First-principles data

Crystal; Space group; System; Functional; Lowest Γ-point phonon frequency excluding acoustic modes (imaginary reported as negative) [cm^-1]
tetragonal LiBaTlSb2 (lithium barium thallium antimonide); I-4m2; -; PBEsol; 49.83
trigonal CdGa2HfO6 (cadmium gallium hafnium oxide); P-3m1; -; SevenNet-l3i5+D3(BJ) (machine-learned potential); 67.08
hexagonal FrAlTe2 (francium aluminum telluride); P6_3/mmc; -; PBEsol; 28.51
NiSnF6; R-3; at 2.5 GPa; MACE-MPA-0 (machine-learned potential); 153.8